Compound; Symmetry; System; Method; Formation energy [eV]
CuAu-ordered GaAlAs2; P-4m2; As_Ga⁰, 64-atom cell, from the pure elements; DFT (LDA); 2.03
GeCSi10; P1; Va_Si⁰ (site 9 of 10), 36-atom cell, from the pure elements; DFT-PBE; 2.97
herzenbergite (SnS); -; Li_i⁰, 32-atom cell, S-rich; r2SCAN+rVV10; -0.13
VW4Ge3Si7; Cm; Va_Si⁰ (site 3 of 7), 30-atom cell, from the pure elements; PET-OMat-S (machine-learned potential); 2.17